1. α-Al2O3(0001) slab with a fluorinated surface holding 15.3 F per nm², reaction Al* + en(g) → Al(en)* (en = ethylenediamine) at a top Al atom (originally bonded to 3 O and 3 F), 1.37 nm² cell: ωB97M-V//r²SCAN+rVV10 (remark: not checked against measurements) reaction energy of the ligand's uptake -0.68 eV
2. amorphous HfO2 with 6.7×10¹⁴ F atoms/cm², reaction Hf(NMe2)2* + F* + HNMe2(g) → Hf(NMe2)3* + HF(g) at a top Hf atom (originally bonded to 5 F and 1 O), 1.19 nm² cell: ωB97M-V//r²SCAN+rVV10 (remark: not checked against measurements; one patch of a glass that a learned potential made; the surface is metastable, as it has a lower form) reaction energy of the ligand's uptake 1.30 eV
3. HfF4(100), reaction Hf(acac)* + F* + Sn(acac)2(g) → Hf(acac)2* + SnF(acac)(g) at a top Hf atom (originally bonded to 6 F), 1.52 nm² cell: r²SCAN+rVV10 (remark: not checked against measurements; a state may be metastable) reaction energy of the ligand's uptake -0.39 eV
4. α-AlF3(01-12), five-coordinated site, reaction AlCl* + F* + SiCl4(g) → AlCl2* + SiFCl3(g) at a top Al atom (originally bonded to 5 F), 1.92 nm² cell: ωB97M-V//r²SCAN+rVV10 (remark: not checked against measurements; a state may be metastable) reaction energy of the ligand's uptake -0.05 eV